DFT results

Formula	Symmetry	System	Theory	Work function [eV]
MgBeGa	Pnma	(210) surface	r²SCAN	4.10
Zr2Si3(1 0 1) surface	#51	-	r²SCAN	4.14
VB3(10-13) surface	#194	-	r²SCAN	4.98
ZrP2(1 1 0) surface	#140	-	r²SCAN	5.49
TaNiP(0 1 3) surface	#62	ISPIN = 1	r²SCAN	4.38
Ac3Cu4Ge4(0 1 7) surface	#71	-	r²SCAN	3.49
V4Mo3Tc	R-3m	(11-20) surface	r²SCAN	4.64
CoPd(1 1 1) surface	#63	-	RPBE	4.64